First-principles data

Compound; Space group; Functional; Calculated band-gap energy [eV]
KBa2Bi5O12; P1; DFT (r2SCAN); 0.49